First-principles data

Within SevenNet-l3i5 (machine-learned potential), a free-standing 2D crystal of ZrSn₂Se₆ (P-31m) (1 ML) (remark: doubtful: it includes the strain energy of another functional's geometry) is found to have an enthalpy of formation of -0.67 eV atom⁻¹. CoPtIr2Ge2Si6 (Pm) was studied in SOGGA, where its enthalpy of formation equals -0.51 eV atom⁻¹. Within BLYP, Nb₂IrRh (P4/mmm) (remark: doubtful: it includes the strain energy of another functional's geometry) is found to have an enthalpy of formation of -0.47 eV atom⁻¹. ZrTiCuAu₃ (Imm2) was studied in GGA-PBEsol, where its enthalpy of formation equals -0.45 eV atom⁻¹.